First-principles data

[r²SCAN] Mn2ZnAl3 [No. 51], (2 0 3) surface: E_surf = 1.16 J m⁻²
[r²SCAN] BaCdOS [I-4m2]: elastic shear modulus = 33 GPa, E-modulus = 84 GPa